DFT results

crystal	case	method	remark	isotropic hyperfine constant A_iso of ¹¹⁵In [MHz]	weakest principal hyperfine coupling to the indium-115 nucleus [MHz]	middle eigenvalue of the In-115 hyperfine matrix (ordered by magnitude) [MHz]	principal ¹¹⁵In hyperfine coupling constant of greatest magnitude [MHz]
amorphous phase of InGaZnO4 (3 K/ps quench)	In atom (neighbours O at 2.07, 2.11, 2.12, 2.16 and 2.19 Å; nearest metal Zn at 2.97 Å; 4.34 Å from the defect) at an O vacancy (charge +1; the missing O was bonded to 1 In, 1 Ga and 2 Zn; nearest metals Ga at 1.6 Å, In at 2.1 Å, Zn at 2.5 Å, Zn at 2.5 Å and Zn at 3.7 Å)	HSE06 on r²SCAN geometries	not checked against measurements; a learned potential made the glass; this method's Ga and In couplings were 30 to 70% too small in two measured radicals; the isotropic part lacks core polarization; this form is never the stable one in HSE06	92.0	89.0	89.0	98.0